Computed values

bare, unpassivated (-111) surface of the monoclinic polymorph of HfO$_{2}$, I atom (bonded to 2 Hf of the surface) of reacted TiI4 (split into I3Ti (on Hf and O) and I (on Hf)), 0.76 nm⁻² coverage by PBEsol ΔSCF on r2SCAN+rVV10 geometries (remark: not checked against measurements; other products may be lower) -> core-level I 3d5/2 binding-energy shift (relative to I bonded to Ti in gaseous titanium tetraiodide) -2.04 eV
hydroxylated anatase TiO2(001), with 4.7 terminal OH per nm², I atom (bonded to Hf) of intact adsorbed HfI4, coverage 0.78 per nm² by r2SCAN ΔSCF on r2SCAN+rVV10 geometries (remark: not checked against measurements; the real surface's full reconstruction is left out) -> I 3d5/2 core-electron binding energy shift (ΔCEBE) relative to I bound to Hf in an isolated HfI$_{4}$ molecule -1.82 eV, initial-state term of ΔE$_{B}$(I 3d5/2) relative to I attached to Hf in HfI$_{4}$ gas -0.74 eV, screening contribution to the I 3d5/2 binding energy shift with respect to I bound to Hf in gaseous HfI$_{4}$ -1.08 eV